Simulation summary

Crystal  Symmetry  Case  Functional  Remark  Result
gaseous NiF(OH)  -  name: fluoro(hydroxo)nickel  ωB97M-V//ωB97X-D3(BJ)  -  ground-state spin multiplicity (2S + 1) 3
Zr(NMe2)4 adsorbed on TiN(111), with a full layer of NH in the places of the next N  -  coverage 0.68 per nm², intact  r2SCAN+rVV10  an idealized termination  deformation energy of the surface 0.03 eV; distortion energy of the adsorbate, E_dist,ads 0.13 eV; E_int between the deformed adsorbate and surface -1.05 eV; nonlocal vdW term of the adsorption energy -0.75 eV
AlF3 (bulk)  R-3c  etch reaction AlF3(s) + 2 HBr(g) → AlFBr2(g) + 2 HF(g)  ωB97M-V//r2SCAN+rVV10  only r2SCAN+rVV10 has a lab check's verdict  overall reaction energy, normalised to the number of atoms removed 3.69 eV
titanium-doped wurtzite Al0.75Sc0.25N (18.8% of the cation sites) with 6.25% compensating cation vacancies  -  stress-free, one quasi-random Al24Sc12Ti9N48 cell  r2SCAN+rVV10  this method missed its lab check  squared thickness-mode coupling factor k_t² 32.5 %
gaseous ZrS  -  name: zirconium monosulfide  ωB97M-V//ωB97X-D3(BJ)  not checked against measurements; a ground state's spin is unsure; spin-contaminated; not a one-electron transition, so may not be a spectrum's first strong band  vertical ionisation energy (VIE) 6.82 eV
Ru adatom on free-standing N-doped monovacancy graphene, with the 3 atoms around the C vacancy replaced by N  -  -  r2SCAN+rVV10  this method missed its lab check  E_b at the lowest-energy site, relative to the free atom (positive = bound) 4.80 eV; energy of the transition state for crossing the sheet, with the free atom as zero -1.62 eV; formation energy at the most stable site, referenced to bulk Ru 1.87 eV; E_TS for penetration vs. bulk Ru 5.05 eV; energy of the lowest-energy site referenced to the adatom on the pristine sheet -3.36 eV; relative energy of the pass-through transition state (zero: adatom on pristine sheet) -0.18 eV
MoOF4 on the (110) surface of molybdenum precovered with 23.2 boron atoms per nm²  -  1.12 nm² cell  r2SCAN+rVV10//rev-vdW-DF2  the same calculation in rev-vdW-DF2 missed its lab check on clean surfaces; it may split as it lands; it binds differently on the clean surface  change in adsorbate binding energy from the clean surface (positive = weakened, negative = strengthened) 3.66 eV
rhombohedral LaAlO3  R-3c  vacancy of O, in its lowest form at each charge  HSE  rough, as the host's stress is far from linear; not checked against measurements  P_min (q = 0), lowest principal value of the elastic dipole tensor P_ij (P > 0 for expansion) -4.7 eV; intermediate eigenvalue of the elastic dipole tensor in charge state 0 (positive for lattice expansion) -0.1 eV; maximum eigenvalue of the elastic dipole tensor P_ij for q = 0 (positive = expansive) 0.2 eV
SiH2 adsorbed on the α-cristobalite SiO2 (101) surface with 2.4 OSiMe3 nm⁻² and 2.4 OH nm⁻²  -  coverage 0.61 per nm², reacted: SiCH5 (with CH3 from the surface, on Si)  r2SCAN+rVV10  not checked against measurements; one of several forms of this termination; other products may be lower  E_ads for reactive adsorption from the gas phase (negative if exothermic) -2.73 eV
amorphous InGaZnO4  -  O atom (bonded to 2 In, 1 Ga and 1 Zn; 2.89 Å from the defect) at an O vacancy holding one H (charge +1; as H on metal; the missing O was bonded to 3 In; nearest metals In at 2.0 Å, In at 2.1 Å, In at 2.3 Å, Zn at 3.1 Å and In at 3.1 Å)  LAK on r2SCAN geometries  such values missed their lab check; a learned potential made the glass  electric quadrupole coupling constant C_Q of the O-17 nucleus 1.98 MHz
gas-phase reaction vtms → SiH(CH3)3 + C2H2  -  vtms: vinyltrimethylsilane, SiC5H12  transition-state theory on ωB97M-V//PBE0-D3(BJ) with Lindemann falloff  this method missed its lab check on main-group rates  log10 k(T, p) in s⁻¹ for T = 300 °C, p = 100 Pa, bath gas N2 -20.5
prereaction complex for the ligand exchange RhCl3(g) + Al(C2H5)3(g) → Rh(C2H5)Cl2(g) + Al(C2H5)2Cl(g)  -  singlet  r2SCAN-D4//ωB97X-D3(BJ)  not checked against measurements; a ground state's spin is unsure  relative enthalpy ΔH at 298 K (isolated reactants taken as zero) -145.0 kJ mol⁻¹
TlPdY  P-62m, No. 189  r2SCAN structure  GGA-PBEsol  -  ρλ along the a axis at constant λ 28.8 ×10⁻¹⁶ Ω m²; ρ₀λ product along c (constant mean free path approximation) 9.53 ×10⁻¹⁶ Ω m²; resistivity times electron mean free path (same λ for all states, from the directional mean of the conductivity) 17.2 ×10⁻¹⁶ Ω m²
amorphous In-Ga-Zn-O (In:Ga:Zn = 10:1:1)  -  O atom (bonded to 3 In and 1 Ga; 2.88 Å from the defect) at an O vacancy holding one H (charge -1; as H on metal; the missing O was bonded to 3 In and 1 Zn; nearest metals In at 1.7 Å, In at 2.0 Å, In at 2.3 Å, In at 3.5 Å and In at 3.9 Å)  r²SCAN  such values missed their lab check; a learned potential made the glass; it may ionize in a larger cell; metals trap two of the electrons, and in HSE06 such forms are almost never as stable as charge +1  electric quadrupole coupling constant C_Q of the O-17 nucleus -3.21 MHz; asymmetry parameter η of the electric field gradient tensor 0.56
Ir  Fm-3m, No. 225  suspended (110)-oriented film, 0.68 nm in thickness,, 5 atomic layers, with 9.5 F atoms/nm² adsorbed in an ordered layer on the top face, 300 K, current along [1-10]  PBEsol + non-self-consistent spin-orbit coupling on rescaled r2SCAN geometries  not checked against measurements; functionals differ widely on its moments  width-normalised ballistic conductance for a chemical potential shift of -0.2 eV 10.8 G₀/nm; width-normalised ballistic conductance for a chemical potential shift of -0.1 eV 10.6 G₀/nm; width-normalised ballistic conductance for a chemical potential shift of +0.1 eV 11.6 G₀/nm; width-normalised ballistic conductance for a chemical potential shift of +0.2 eV 10.6 G₀/nm
Si dangling bond (backed by two Ge and one O) with P in place of the Si near the interface of HfO2/SiO2 on Si0.75Ge0.25(001) strained to Si  -  0.4 Å into the Si0.75Ge0.25 from interface 4, the lower (001) face of Si0.75Ge0.25 against SiO2  HSE  one site in one model  net spin polarization N↑ − N↓ in charge state 0 0.00 μB; d(P–O), shortest bond of the P atom, q = 0 1.628 Å; IAO charge of the P atom, charge state 0 0.41 e
amorphous In-Ga-Zn-O (In:Ga:Zn = 3:1:1)  -  O atom (bonded to 2 In, 1 Ga and 1 Zn; 2.85 Å from the defect) (the higher in coupling of 2 such) at an O vacancy holding one H (charge -1; as H on metal; the missing O was bonded to 3 In; nearest metals In at 1.8 Å, In at 1.9 Å, In at 2.1 Å, Ga at 3.5 Å and In at 3.7 Å)  r²SCAN  such values missed their lab check; a learned potential made the glass; it may ionize in a larger cell; metals trap two of the electrons, and in HSE06 such forms are almost never as stable as charge +1  electric quadrupole coupling constant C_Q of the O-17 nucleus 3.90 MHz; asymmetry parameter η of the electric field gradient tensor 0.30
Si-N bond scission by aqueous HCl in Si(OH)3-NH2 (a model cluster for Si3N4)  -  3 further explicit waters, etchant at 1 mol/L, its parts already together, associative path  PBE0-D3(BJ)/SMD//B3LYP-D4  this method missed its lab check  Gibbs energy change ΔG for forming the prereaction complex from the separated reactants at 25 °C -31.2 kJ mol⁻¹; Gibbs free energy change at 25 °C from the separated reactants to transition state 1 (Si-Cl bond-forming step) -0.7 kJ mol⁻¹; relative Gibbs energy of the intermediate adduct (25 °C, separated reactants taken as zero) -10.1 kJ mol⁻¹; relative free energy of TS2 at 25 °C (Si-N cleavage, separated reactants taken as zero) 24.5 kJ mol⁻¹; G_rel of the product complex (25 °C, reference: infinitely separated reactants) -12.0 kJ mol⁻¹
β-Si3N4(0001) surface with 6.0 NH2/nm² and 6.0 NH/nm²  -  reaction N-H* + MoF6 → N-MoF5* + HF (first ligand exchange), 1.50 nm² cell  r2SCAN+rVV10  other bonds change too  zero-point energy correction to the reaction energy from the separated reactants to the separated products -0.09 eV
an isolated pair of neutral Al and Xe atoms  -  lowest electronic state found  scalar-relativistic r2SCAN  -  highest occupied molecular orbital (HOMO) energy at r = 0.25 Å -2.16 eV; highest occupied molecular orbital (HOMO) energy at r = 0.3 Å -2.18 eV; highest occupied molecular orbital (HOMO) energy at r = 0.35 Å -2.18 eV; highest occupied molecular orbital (HOMO) energy at r = 0.4 Å -1.82 eV; highest occupied molecular orbital (HOMO) energy at r = 0.45 Å -3.03 eV; highest occupied molecular orbital (HOMO) energy at r = 0.5 Å -2.54 eV
the reaction SiH3OC(CH3)(CHC(CH3)(O))* → SiH2OC(CH3)(CHC(CH3)(O))* + H* on Ru/Si-terminated CsCl-type RuSi(110)  -  -  harmonic transition-state theory on optB88-vdW//rev-vdW-DF2  the same calculation in rev-vdW-DF2 missed its lab check on barriers; it probably has a faster way to split  lg(k_rev/s⁻¹) at 300 °C, site-normalised, unit coverages 10.1; log10 of the probability of reaction per surface impingement from the gas at 300 °C 0.0
amorphous oxide of Ga and Zn in the atomic ratio 1:2  -  O atom (of a hydroxyl; neighbours Zn at 1.97 Å (which has 4 O), Zn at 2.01 Å (5 O), Zn at 2.05 Å (4 O); H at 0.980 Å; 0.98 Å from the defect) at interstitial H (charge +1; as a hydroxyl; nearest metals Zn at 2.3 Å, Zn at 2.4 Å, Ga at 2.5 Å, Zn at 2.5 Å and Zn at 2.6 Å)  LAK on r2SCAN geometries  such values missed their lab check; a learned potential made the glass  electric quadrupole coupling constant C_Q of the O-17 nucleus -5.42 MHz; asymmetry parameter η of the electric field gradient tensor 0.12
hydroxylated α-Al2O3(0001) surface with 15.3 bridging OH groups per nm²  -  band of the bend of OH bonded to two Al and Hf (the higher in wavenumber of 2 such; 2 modes per cell) at the reacting site after the step O-HfCl3* + H2O → O-HfCl2(OH)* + HCl (earlier: HfCl4 binds at O-H and loses Cl as HCl), 1.4 nm² cell  GGA-PBEsol  not checked against measurements; the product may have lower forms  absolute IR intensity A per cell (E-field perpendicular to the surface) 73 km/mol
(2×1)-reconstructed Si(100) carrying one F on every dimer atom  -  etch step (*Ge)2SiF2 → the surface without it + SiF2(g) (SiF2 leaving; once the site has reacted with 1 F2; Ge in place of three of the site's Si neighbours), 1.18 nm² cell  rev-vdW-DF2//r2SCAN+rVV10  r2SCAN+rVV10 missed its lab check on barriers; a lower path may exist; no saddle was found  activation energy E_a 2.23 eV; overall energy barrier, desorption included (largest energy rise from any state to any later state) 2.23 eV
reaction ZrClBr3⁺(g) → ZrBr3⁺(g) + Cl(g)  -  -  ωB97M-V//ωB97X-D3(BJ)  not checked against measurements  dissociation energy at 0 K 2.17 eV
the gas-phase dissociation HC3N⁺ → NCC⁺ + CH  -  parent molecule: cyanoacetylene  ωB97M-V//ωB97X-D3(BJ)  not checked against measurements  dissociation energy at 0 K 8.65 eV
the aqueous cleavage of the Si-O bond of SiH3-OH by H3PO4  -  3 further explicit waters, etchant at 1 mol/L, associative path  PBE0-D3(BJ)/SMD//B3LYP-D4  this method missed its lab check; no saddle was found, so a constrained structure stands in for it  relative free energy of TS2 at 25 °C (Si-O cleavage, separated reactants taken as zero) 31.0 kJ mol⁻¹
PtF4 adsorbed on Si-terminated PtSi(011) (axes b < a < c)  -  -  detailed balance with unit sticking on RPBE//rev-vdW-DF2  the same calculation in rev-vdW-DF2 missed its lab check on binding energies  log10 of the desorption rate constant in s⁻¹ at 200 °C -30.1; log10 of the desorption rate constant in s⁻¹ at 300 °C -21.9; log10 of the desorption rate constant in s⁻¹ at 400 °C -16.3
the gas-phase dissociative ionization e⁻ + TiCl3(NHtBu) → TiCl3⁺ + NHtBu + 2 e⁻  -  -  B2GP-PLYP-D3(BJ)//ωB97X-D3(BJ)  not checked against measurements  thermodynamic threshold energy at 0 K 12.37 eV
monoclinic HfO2  P21/c, No. 14  interstitial Cu, charge +2, spin 1/2, about Ci symmetry, nucleus: Hf with 7 O at 2.02 to 2.29 Å, 3.29 Å from the atom with the most spin, mean of 2 alike  PBEsol on HSE06 geometries  hardly checked against measurements for such a metal; the isotropic part lacks core polarization  isotropic hyperfine coupling constant of ¹⁷⁷Hf -2.21 MHz; axial part (A∥ − A_iso)/2 of the ¹⁷⁷Hf hyperfine tensor 0.08 MHz
the gas-phase reaction PbBr2 → PbBr + Br  -  -  a collision-limit estimate on r2SCAN-D4//PBE0-D3(BJ)  not checked against measurements; spin-orbit coupling is treated only roughly  log10 of an upper bound on the high-pressure rate constant in s⁻¹ at 200 °C -15.7; log10 of an upper bound on the high-pressure rate constant in s⁻¹ at 300 °C -10.2; log10 of an upper bound on the high-pressure rate constant in s⁻¹ at 400 °C -6.4
gas-phase electron-impact dissociative ionization e + FeF(CO) → Fe(CO)⁺ + F + 2e  -  -  r2SCAN-D4//ωB97X-D3(BJ)  not checked against measurements  thermodynamic threshold energy at 0 K 12.81 eV